1. gas-phase negative ion formation via e⁻ + SiO(OH) → Si(OH) + O⁻: r2SCAN-D4//ωB97X-D3(BJ) (remark: not checked against measurements) 0 K thermochemical threshold energy 4.42 eV
2. antipolar orthorhombic (Pbca) Hf0.5Zr0.5O2 with Ce on 6.25% of the cation sites, clamped to the polar phase's (111) plane at +2% biaxial strain, in its own lowest orientation, one quasi-random Hf15Zr15Ce2O64 cell: HSE06 on r2SCAN+rVV10 geometries (remark: not checked against measurements) highest occupied level relative to that of the polar Pca2_1 film, aligned at the anions -0.06 eV, E_CBM − E_CBM(polar Pca21 film), aligned at the anions -0.06 eV
3. bare a-InGaZnO4, reaction H2O → OH* + H* (dissociative adsorption), calculated in a cell of 1.16 square nanometers: rev-vdW-DF2//r2SCAN+rVV10 (remark: r2SCAN+rVV10 missed its lab check on barriers; one patch of a glass that a learned potential made) ΔE‡ relative to the adsorbed reactants 0.07 eV, E_TS relative to the separated reactants -1.21 eV, reverse activation energy 0.05 eV
4. 4-atom Mg cluster on the bare α-Al2O3(0001) surface, adsorbed without reacting with the surface: PBEsol (remark: the same calculation in r2SCAN+rVV10 missed its lab check; the flat form isn't level) energy of the heaped or upright form less the flat-lying form 0.22 eV
5. perovskite polymorph of GdScO3, (001) film at +3% biaxial strain, space group Cc, pseudocubic axes a ≤ b: r2SCAN+rVV10 (remark: not checked against measurements) a-axis length 4.068 angstrom, b lattice parameter 4.068 angstrom, unit cell parameter c 3.944 angstrom, V_cell/Z 65.21 Å^3, mean metal–anion–metal bridging angle between octahedra 142.7 deg, maximum deviation of the cell angles from 90° 1.6 deg
6. CHCHCHCHCH* + O* → CHCHCHCCH* + OH* step on the (111) surface of Cu: harmonic transition-state theory on rev-vdW-DF2 (remark: this method missed its lab check on barriers) log10 of the forward rate coefficient in s⁻¹ per surface site at 200 °C, for unit coverages of the reactants 1.8, log10 of the forward rate coefficient in s⁻¹ per surface site at 300 °C, for unit coverages of the reactants 3.8, log10 of the forward rate coefficient in s⁻¹ per surface site at 400 °C, for unit coverages of the reactants 5.3, base-10 logarithm of the per-site reverse rate constant in s⁻¹ at 300 °C and unit coverages 1.5
7. amorphous In-Ga-Zn-O (In:Ga:Zn = 4:1:1), nearest metal to an H on metal at interstitial H (charge -1): r2SCAN ΔSCF (remark: not checked against measurements; a learned potential made the glass; without the cell's charged background, about 0.2 eV higher per unit of positive charge; some sites include a lasting rearrangement of the glass; most sites probably have a lower form) ΔE_B(Zn 2p) relative to the Zn average in the defect-free film (mean of 5 sites where the atom is Zn) 0.02 eV, minimum Zn 2p core-level binding-energy shift over 5 Zn sites (relative to the Zn mean in the defect-free film) -0.10 eV, Zn 2p BE shift vs. the defect-free film's Zn mean (highest of 5 sites occupied by Zn) 0.13 eV
8. tetragonal (P42/nmc) Hf0.5Zr0.5O2 with Sr on 3.12% of the cation sites and compensating vacancies on 1.56% of the O sites, clamped to the polar phase's (001) plane at -3% biaxial strain, in its own lowest orientation, one quasi-random Zr16Hf15SrO63 cell: PBEsol (remark: not checked against measurements) mean optical dielectric constant 5.32
9. a-SiO2 (4.1 OH/nm²), reaction O-H* + HfCp(NMe2)3 → O-Hf(C5H5)(NMe2)2* + HNMe2 (HfCp(NMe2)3 = (cyclopentadienyl)tris(dimethylamido)hafnium) at a full inhibitor layer of methanesulfonic acid (bound by MeSO3H + OH* → CH3SO3* + H2O; 3.4 per nm²), 1.45 nm² supercell, gas pressure 10 Pa: transition-state theory on r2SCAN+rVV10 (remark: not checked against measurements; from a constrained structure, not a true saddle; one patch of a glass that a learned potential made; the slab has a lower form; with estimated vibrations) log10(ν / s⁻¹) of the reaction out of the adsorbed state at 250 °C 10.2, common logarithm of the forward reaction rate coefficient (per second, from the adsorbed state) at 250 °C -11.1
10. HfO2 (amorphous), reaction Hf-O + CH3OH → Hf-OCH3 + H-O of one molecule with one Hf-O bond, site-averaged over 2 representative bonds: rev-vdW-DF2 on r2SCAN+rVV10 geometries (remark: barely checked against measurements; a learned potential made the glass; probably about 0.2 eV too low, to judge by coupled cluster on molecules; the search is unsure in glasses with a metal; many such bonds gave no path; the molecule may have easier ways to react; at some sites the attacked bond doesn't fully break; at some sites a higher saddle may lie on the way) transition state energy E_TS (referenced to the free gas and pristine glass) 4.04 eV
11. dissociation of adsorbed CH3CCH into adsorbed CH2CCH and H on Mo(321): RPBE//rev-vdW-DF2 activation barrier relative to the adsorbed reactant 0.55 eV, TS energy vs. gas-phase reactant -2.28 eV
12. overlayer of (CH3)3CN on Si-terminated Mo3Si(110), 1.35 nm² of surface per periodic cell: optB88-vdW//rev-vdW-DF2 (remark: not checked against measurements; the surface itself rearranges; a forced packing, past saturation) mean formation energy per adsorbate at 4.4 per nm², referenced to CH4(g), NH3(g) and H2(g) 2.84 eV, mean formation energy per adsorbate at 5.2 per nm², referenced to CH4(g), NH3(g) and H2(g) 3.55 eV
13. Ru(0001), with a quarter layer of O in hcp hollows (2×2), reaction HfCl4 → HfCl3* + Cl* (dissociative adsorption), 1.01 nm² cell: r2SCAN+rVV10 (remark: this method missed its lab check on barriers) activation energy with respect to the adsorbed reactant 0.36 eV, transition state energy with respect to the isolated reactants -2.45 eV, reverse activation energy 0.23 eV
14. beta-trisilicon tetranitride, pair made of C at the N position and a vacant N site, charge 0, on the N site with 3 Si at 1.73 Å and the N site with 3 Si at 1.73 to 1.74 Å, atom: Si with 1 C at 1.68 Å and 2 N at 1.70 Å, 1.7 Å from the defect: r2SCAN Si Bader charge q (ground state) 2.80 e, Bader charge difference Δq of Si (defective minus pristine crystal) -0.28 e
15. gas-phase oxidative addition of SiH4 to Ru(tmm)(CO)2 to give RuH(SiH3)(tmm)(CO)2, tmm: trimethylenemethane: ωB97X-D3(BJ) (remark: a species has a lower, rearranged form; the bond is only partly broken in the product) reaction entropy change ΔS at 298 K and a pressure of 1 bar -143.6 J/(mol K), ZPE correction to ΔH_rxn 9.5 kJ mol⁻¹
16. AlMe3 adsorbed on bare Si0.5Ge0.5(100), with buckled dimers (p(2×2)), coverage 0.82 per nm², reacted: split into AlC2H6 (on Ge and Si) and CH3 (on Si), 1 Al-C bond opened: RPBE-D3//r2SCAN+rVV10 (remark: the same calculation in r2SCAN+rVV10 missed its lab check; one random arrangement of the alloy; counts from the monomer, though the vapour can be largely dimers) reactive adsorption energy from the gas (negative if exothermic) -1.77 eV
17. additional F atom in a-MoN, in one cell, at the highest saddle of the easiest endless path, with nearby atoms Mo 2.07, Mo 2.13, N 2.26, N 2.30, N 2.35, Mo 2.40, Mo 2.56 Å away: r2SCAN (remark: a learned potential made the glass; no mode is imaginary here, as the unstable one also moves the host) vibration frequency of the softest of the three fluorine modes in a static host 271 cm-1, F vibrational frequency (host atoms fixed, middle of three modes) 279 cm-1, highest of the three F vibrational frequencies with host atoms fixed 554 cm-1
18. gas-phase dissociation SiMe3Cl⁺ → SiMe2Cl⁺ + CH3: ωB97M-V//ωB97X-D3(BJ) (remark: not checked against measurements) D(0 K) 0.83 eV
19. 4H-SiC (P63mc), Sb on Si's site, 4H polytype, hexagonal (h) Si site, charge +1, no free-carrier scattering, averaged over directions: PBEsol (partly with r2SCAN force constants) + T-matrix and Boltzmann transport (remark: the same calculation in r2SCAN missed its lab check on dopants that give free carriers; the defect's scattering is probably a little low; from a small supercell, whose images affect the defect strongly) lattice thermal conductivity (LTC) with 1 × 10^17 defects/cm^3 at T = 300 K 420 W/(m·K), lattice component of the thermal conductivity at 300 K with 1 × 10¹⁸ defects per cm³ 387 W/(m·K), κ_lat(300 K) at a defect concentration of 1×10¹⁹ cm⁻³ 293 W/(m·K), lattice thermal conductivity at 300 K for a defect concentration of 1 × 10²⁰ cm⁻³ 157 W/(m·K)
20. the gas-phase reaction Hf(CH3O)(MeCp)2(CH3) → Hf(HCHO)(MeCp)2 + CH4: rev-vdW-DF2//PBE0-D3(BJ) (remark: the same calculation in ωB97M-V missed its lab check on main-group barriers) single-step activation enthalpy at 298 K 133.6 kJ mol⁻¹
21. α-germanium, pair made of a monovacancy and the F interstitial, net spin moment: 0 μB for charge +1, 1 μB for charge 0: HSE06 (remark: such values missed their lab check) E(q = +1, R_eq of q = 0) − E(q = +1, R_eq of q = +1) 0.16 eV, Huang–Rhys factor for lattice relaxation after the charge-state change 0 → +1, evaluated in charge state +1 15, effective vibrational quantum ħΩ at charge +1 along the generalized coordinate Q between charge states +1 and 0 10 meV, E(q = 0, R_eq of q = +1) − E(q = 0, R_eq of q = 0) 0.15 eV, Huang–Rhys factor for lattice relaxation after the charge-state change +1 → 0, evaluated in charge state 0 15, effective vibrational quantum ħΩ at charge 0 along the generalized coordinate Q between charge states +1 and 0 10 meV
22. O vacancy near the amorphous SiO2/amorphous InGaZnO4 interface (model 2), 0.5 Å deep in the a-InGaZnO4 layer measured from interface 1, bonded to 1 In, 1 Si and 1 Zn: HSE06 (remark: one site in one model) total spin moment in charge state +2 0.00 μ_B, shortest Zn-In distance across the vacancy in charge state +2 3.47 angstrom
23. Ar–Hf pair (neutral atoms, isolated), CM-frame energies, classical scattering off the repulsive wall of the lowest electronic state found: scalar-relativistic ωB97M-V (remark: not checked against measurements) transport cross section at 100 eV 4.35 Å², transport cross section at 300 eV 2.61 Å², transport cross section at 1000 eV 1.38 Å², transport cross section at 3000 eV 0.712 Å²
24. clean (010)-oriented NiSi surface (Pnma convention, b shorter than a and c), surface Si atom (bonded to 4 Ni and Si, and to Cl and Zr of the adsorbate; level with the adsorbate-free surface's top heavy atom) beside intact adsorbed ZrCl4, at a coverage of 0.89/nm²: RPBE ΔSCF on r2SCAN+rVV10 geometries (remark: its lab check passed, but had no case like this; the thin slab distorts; the surface is metastable, as it has a lower form; a bond of the surface opens) E_B(Si 2p3/2) (E_F = 0, calibrated to one experimental line) 99.98 eV, silicon 2p3/2 core-electron binding energy shift (ΔCEBE) from the same level in the substrate 0.30 eV